Computed values

Q: What does DFT (PBE) give for the Mn(Cr) defect in NbCrP (space group Pnma) (site fraction 1/8)?
A: The lattice constant a is 6.266 Å, the lattice constant b is 3.533 Å, the lattice constant c is 7.368 Å, the mean distance from the doped site to its 12 nearest neighbours is 2.670 Å and the change in volume per atom is -0.256 %.

Q: What does DFT (PBE) give for the neutral Ti(In) defect in Ti₂InC MAX phase (supercell size: 32 atoms)?
A: The density of states within about 0.4 eV of the Fermi level is 0.560 states/eV per atom.

Q: What does PBE+D3(BJ) give for a two-dimensional crystal of arsenic triiodide (space group P3̄1m) (2-layer)?
A: The calculated band gap is 2.07 eV.
Experiment gives bulk AsI3 (R-3) a band gap of 2.08 eV (293 K, indirect, optical absorption).

Q: What does DFT (PBE) give for the neutral v(Co) defect in inverse Heusler Mn₂CoSi (32-atom cell, μ_i = μ_i(pure element)) (remark: doubtful)?
A: The defect formation energy is 0.80 eV.